Calculations on a sodium-for-silicon substitution in 4H-SiC (4H polytype, quasi-cubic (k) Si site, charge -3) with DFT-PBEsol (remark: from a small supercell, whose images affect the defect strongly) yield a minimum principal value of the onsite force-constant tensor Φ_ii of the sodium atom of 8.8 eV/Å², a Na self-force constant in the principal direction of intermediate stiffness of 9.9 eV/Å² and a Na self-force constant along the stiffest principal axis of 9.9 eV/Å². Calculations on the aqueous cleavage of the Si-Si bond of Si(SiH3)2(OH)-SiH3 (a cluster model of silicon) by HF with HCl (3 further explicit waters, etchant at 1 mol/L, its parts already together, associative path) with B3LYP-D4/C-PCM (remark: this method missed its lab check) yield a rise in G at 25 °C evaluated between the same two points as the ωB97M-V barrier of 128.2 kJ/mol.